Calculated properties

r2SCAN+rVV10 run on polar orthorhombic (Pca21) HfO2 with Sr on 3.12% of the cation sites, compensating vacancies on 1.56% of the O sites and uncompensated vacancies on 1.56% of the O sites, stress-free, one quasi-random Hf31SrO62 cell finished: average Bader charge of Sr = 1.59 e, average Bader charge of Hf = 2.68 e, average Bader charge of O = -1.37 e
r2SCAN+rVV10 run on antipolar Pbca phase of Hf0.5Zr0.5O2 with Sr substituted on 3.12% of the cation sites and 1.56% of the O sites vacant for charge compensation, clamped to the polar phase's (001) plane at -3% biaxial strain, in its own lowest orientation, one quasi-random Zr16Hf15SrO63 cell finished: average Bader charge of Sr = 1.59 e, average Bader charge of Hf = 2.72 e, average Bader charge of Zr = 2.68 e, average Bader charge of O = -1.35 e